r2SCAN predicts that B2 Nb3 O12 Rb3 in P31m has a calculated band gap Eg of 3.0 eV. r2SCAN gives Ca1 H1 Mg1 P1 in P3m1 a calculated band gap Eg of 1.9 eV. HSE06 gives Ca1 Cd1 O6 Sn2 in R3 a calculated band gap Eg of 3.6 eV. HSE06 predicts that ScOI in C2/m has a calculated band gap Eg of 3.1 eV. HSE06 predicts that F6 Pb2 Sn1 in P2/c has a calculated band gap Eg of 4.3 eV. HSE06 predicts that AlOCl in Pca21 has a calculated band gap Eg of 5.6 eV. PBE predicts that Ni2RhSb in P4/mmm has a calculated band gap Eg of 0.0 eV. DD-r²SCANH with spin-orbit coupling predicts that As2 Ca1 O6 in P-31m has a calculated band gap Eg of 7.3 eV. HSE06 gives MgSnS2 in I41/amd a calculated band gap Eg of 0.6 eV. HSE06 predicts that Cu1 Pb4 Rb1 Te5 in I-4 has a calculated band gap Eg of 1.7 eV. HSE06 predicts that B2 Cd1 O6 Ti1 in R-3 has a calculated band gap Eg of 4.5 eV. HSE06 predicts that calcium dioxide in Pa-3 has a calculated band gap Eg of 5.7 eV.